amorphous SiO2 with 4.1 OH per nm², reaction O-H* + MoCl5 → O-MoCl4* + HCl at a full inhibitor layer of methanesulfonic acid (bound by MeSO3H + OH* → CH3SO3* + H2O; 3.4 per nm²), less one molecule per cell,, 1.45 nm² cell; r²SCAN+rVV10 (remark: an unconfirmed saddle; one patch of a glass that a learned potential made; the slab has a lower form); Bader net atomic charge of the reacting O at the saddle point -1.42 e; Bader net atomic charge of the reacting H at the saddle point 0.47 e; Bader net atomic charge of the reacting Mo at the saddle point 2.18 e; Bader net atomic charge of the reacting Cl at the saddle point -0.41 e